Compound & Space group & System & Method & Remark & Result \\
\hline
orthorhombic Co$_3$NiCu$_3$ (010) surface & Imm2, #44 & 3.5 Å film & PBEsol & - & mean distance to the closest neighbouring atom 2.377 Å; separation of the film's two opposite outermost atomic planes 1.971 Å; shortest interatomic contact 2.316 Å \\
cubic InNiBi (110) surface & F$\bar{4}$3m, #216 & 4.5 Å film & r²SCAN & - & mean distance to the closest neighbouring atom 2.554 Å; separation of the film's two opposite outermost atomic planes 2.931 Å; shortest interatomic contact 2.468 Å \\
tetragonal CoCu$_2$ (001) surface & I4/mmm, #139 & 22.0 Å film & PBEsol & - & mean distance to the closest neighbouring atom 2.452 Å; separation of the film's two opposite outermost atomic planes 20.08 Å; shortest interatomic contact 2.452 Å \\
monoclinic In$_6$Ga$_2$Bi (100) surface & C2/m, #12 & 9.6 Å film & PBEsol & - & mean distance to the closest neighbouring atom 3.046 Å; separation of the film's two opposite outermost atomic planes 8.309 Å; shortest interatomic contact 2.972 Å \\
tetragonal Mn$_4$CuAl$_5$ (110) surface & P4/mmm, #123 & 7.8 Å film & PBEsol & - & mean distance to the closest neighbouring atom 2.532 Å; separation of the film's two opposite outermost atomic planes 6.129 Å; shortest interatomic contact 2.487 Å \\
tetragonal Fe$_4$CoSi (110) surface & P4/mmm, #123 & 7.9 Å film & r²SCAN & - & mean distance to the closest neighbouring atom 2.414 Å; separation of the film's two opposite outermost atomic planes 6.680 Å; shortest interatomic contact 2.369 Å \\
monoclinic Zr$_8$CN$_2$ (001) surface & C2/m, #12 & 4.9 Å film & r²SCAN & - & mean distance to the closest neighbouring atom 2.244 Å; separation of the film's two opposite outermost atomic planes 2.687 Å; shortest interatomic contact 2.217 Å \\
FeAl6Ge2 & P-62m & (10-10) surface, 17.5 Å film & r²SCAN & - & mean distance to the closest neighbouring atom 2.466 Å; separation of the film's two opposite outermost atomic planes 15.78 Å; shortest interatomic contact 2.373 Å \\
hexagonal YbHg$_3$ (0001) surface & P6$_3$/mmc, #194 & 9.9 Å film & r²SCAN & - & mean distance to the closest neighbouring atom 3.152 Å; separation of the film's two opposite outermost atomic planes 7.979 Å; shortest interatomic contact 3.104 Å \\
K2Ag2GeSe4 & Fddd & (010) surface, 6.8 Å film & r²SCAN & - & mean distance to the closest neighbouring atom 2.591 Å; separation of the film's two opposite outermost atomic planes 6.128 Å; shortest interatomic contact 2.346 Å \\
orthorhombic HfRhSi (010) surface & Pnma, #62 & 7.8 Å film & r²SCAN & - & mean distance to the closest neighbouring atom 2.478 Å; separation of the film's two opposite outermost atomic planes 6.232 Å; shortest interatomic contact 2.316 Å \\
orthorhombic chromium sulfide chloride & Pmmn, #59 & ultrathin sheet, 1 layer & r²SCAN+rVV10 & - & mean distance to the closest neighbouring atom 2.369 Å; thickness excluding van der Waals radii 5.320 Å; a-axis lattice constant 3.423 Å; cell length b 4.752 Å \\
trigonal Ni$_3$Au$_2$CuSn$_6$ (10$\bar{1}$0) surface & P$\bar{3}$m1, #164 & 3.5 Å film & r²SCAN & - & mean distance to the closest neighbouring atom 2.556 Å; separation of the film's two opposite outermost atomic planes 2.202 Å; shortest interatomic contact 2.516 Å \\
rhombohedral KHoS$_2$ (11$\bar{2}$0) surface & R$\bar{3}$m, #166 & 4.0 Å film & PBEsol & not the ground state & mean distance to the closest neighbouring atom 2.700 Å; separation of the film's two opposite outermost atomic planes 2.312 Å; shortest interatomic contact 2.553 Å \\
Mg2Si & P4/nmm & (100) surface, 4.1 Å film & r²SCAN & - & mean distance to the closest neighbouring atom 2.622 Å; separation of the film's two opposite outermost atomic planes 2.196 Å; shortest interatomic contact 2.622 Å \\
Zr4CN3 & P4/mmm & (110) surface, 6.9 Å film & r²SCAN & - & mean distance to the closest neighbouring atom 2.237 Å; separation of the film's two opposite outermost atomic planes 4.805 Å; shortest interatomic contact 2.157 Å \\